DFT results

1. AlSc2CSn in P4/mmm: HSE06 (remark: doubtful: it includes the strain energy of another functional's geometry) formation energy -0.61 eV per atom
2. Hf₄InC₂As in P-6m2: LDA formation energy -0.92 eV per atom
3. Co4CO in Fdd2: PBEsol formation energy -0.05 eV per atom
4. NbPt₂ in Fd-3m: PET-OMat-S (machine-learned potential) formation energy -0.31 eV per atom
5. TiNbF₆ in Fm-3m: SCAN (remark: doubtful: it includes the strain energy of another functional's geometry) formation energy -3.22 eV per atom
6. Ti4Se6TeS in P1: r2SCAN+D3(BJ) formation energy -1.28 eV per atom
7. Pt₂NiAuAl₆ in P3m1: PBEsol formation energy -0.75 eV per atom
8. Zr₂Pt₂Se₅Te₃ in Pm: PET-OMat-S (machine-learned potential) (remark: doubtful: it includes the strain energy of another functional's geometry) formation energy -0.71 eV per atom
9. Y₂Zn₂Cd in P4/mbm: r2SCAN+rVV10 formation energy -0.41 eV per atom
10. ScRuZn₅ in P4/mmm: PBEsol formation energy -0.10 eV per atom
11. coloradoite (HgTe): WC formation energy -0.16 eV per atom; vs measured: formation enthalpy = -33.9 kJ/mol (298 K)
12. BeCu₂SiS₄ in Ama2: LDA formation energy -0.73 eV per atom
13. K2PbAs2 in Ibam: PET-MAD-S 1.6 (machine-learned potential) formation energy -0.41 eV per atom
14. LuZnGe in P6₃/mmc: r2SCAN (remark: doubtful: it relaxed to a cell whose proportions differ from the given one's by over 8%) formation energy -0.61 eV per atom
15. TaGeSe₂ in P6₃/mmc: r2SCAN+SOC formation energy -0.48 eV per atom
16. Ti₆CoAg in I4/mmm: r2SCAN-L (remark: doubtful: it includes the strain energy of another functional's geometry) formation energy 0.00 eV per atom
17. Sc₂GaAlN₄ in I-4: MACE-MPA-0 (machine-learned potential) formation energy -1.24 eV per atom
18. Cs₂KVBr₆ in Fm-3m, spin-polarized, FM: r2SCAN formation energy -1.81 eV per atom
19. MoPd₃Si₅ in P3m1: mBEEF formation energy -0.08 eV per atom
20. Gd3NiAl3Ge2 in P-62m: PBEsol formation energy -0.77 eV per atom
21. CS₂ in Pnma: HSE06+D3(BJ) (remark: doubtful: it includes the strain energy of another functional's geometry) formation energy 0.27 eV per atom
22. C₆H₄F₄Br₂As₂ in P-1: r2SCAN+D3(BJ)-ATM formation energy -0.40 eV per atom
23. InAl₇As₇P in Cm: HSE06 formation energy -0.61 eV per atom
24. SrYF₅ in P4/mmm: PBEsol formation energy -4.04 eV per atom
25. RaSb2O6 in P-31m: PBEsol formation energy -1.98 eV per atom
26. PbGeP₂ in I-42d: PET-MAD-S 1.6 (machine-learned potential) formation energy 0.08 eV per atom
27. Cu6AlGe in P4/mmm: PET-OMat-S (machine-learned potential) formation energy -0.09 eV per atom
28. Ga₂Al₂AsSb₃ in C2: MACE-MPA-0 (machine-learned potential) formation energy -0.21 eV per atom
29. Hf₈Si in I4/mmm: LDA formation energy -0.15 eV per atom
30. Ti₂Co₂SiGe in Pm, ordered Pm structure with 42% unlike-atom pairs: r2SCAN+rVV10 (remark: doubtful: it includes the strain energy of another functional's geometry) formation energy -0.69 eV per atom
31. RbFeF₆ in R-3m: LAK (remark: doubtful: it includes the strain energy of another functional's geometry) formation energy -2.40 eV per atom
32. KVBr₆ in F-43m: r2SCAN formation energy -1.18 eV per atom